First-principles data

With r2SCAN+U, we obtain for Ta2MoO6 [C2/m] a computed electronic band gap of 2.16 eV.
With r2SCAN, we obtain for the (0001) facet of Al₂Hf₅C₃ [R-3m, rhombohedral] a γ_surf of 2.07 J/m2.
With r2SCAN+rVV10, we obtain for Re₂Ta₂CrO₁₅ [C2, monoclinic] a formation energy from the elements of -2.14 eV/atom.
With r2SCAN+rVV10, we obtain for CdBi₂O₄ [P4₂/mbc, tetragonal] a formation energy from the elements of -1.28 eV/atom.